Simulation summary

Q: What does r²SCAN molecular dynamics give for one impact of a neutral 25 eV Cl atom on pristine (100) facet of TiN (incident along the normal, on a line that passes 1.08 Å from N at the top and 1.12 Å from Ti 0.2 Å below the top, slab at 0 K, at the moment of the greatest force on the projectile) (remark: the total energy wasn't well conserved; one trajectory, not a mean)?
A: The kinetic energy of the projectile is 10.60 eV.